Computed values

LDA gives a neutral In vacancy (site 1 of 2) in ZnIn2VO6 (P1) (30-atom cell) a calculated maximum gap around the Fermi energy of 1.743 eV and a calculated energy gap between occupied and unoccupied states of 1.743 eV.

PBEsol predicts that potassium replacing strontium (K_Sr) in SrSnO3 (Imma, orthorhombic) (1 in 6) has a calculated maximum gap around the Fermi energy of 1.799 eV and a calculated energy gap between occupied and unoccupied states of 0.000 eV. Experimentally, undoped SrSnO3 (perovskite, Pnma) has an optical gap of 4.06 eV.